First-principles data

Compound, System, Method, Remark, Average length of the stretching bonds [Å]
amorphous SiO₂ slab bearing 4.1 OH per square nanometer of surface, "band of the antisymmetric C-H stretch of CH3 bonded to C (2 modes per cell) at the reacting site after the step O-H* + Si(nPr)(OMe)3 → O-Si(nPr)(OMe)2* + MeOH, 1.5 nm² cell", rev-vdW-DF2, "one small patch, and a learned potential made the glass; the product may have lower forms", 1.102
Si(100)-(2×1) surface made up of H–Si–Si–OH dimers with all OH groups on one side of the row, "band of the symmetric C-H stretch of CH2 bonded to C and N (the lower in wavenumber of 2 such; one mode per cell) at the reacting site after the step O-H* + Hf(NEtMe)4 → O-Hf(NEtMe)3* + HNEtMe, 1.2 nm² cell", GGA-PBEsol, the product may have lower forms, 1.115
β-Si₃N₄(0001) with NH₂ and NH coverages of 6.0 and 6.0 nm⁻², "band of the symmetric N-H stretch of hydrogen-bonded NH2 bonded to Si (the lower in wavenumber of 2 such; 2 modes per cell) at the reacting site after the step N-MoF5* + N2H4 → N-MoF4(NHNH2)* + HF (earlier: MoF6 binds at N-H and loses F as HF; one surface proton had also moved), 1.5 nm² cell", rev-vdW-DF2, the product may have lower forms, 1.025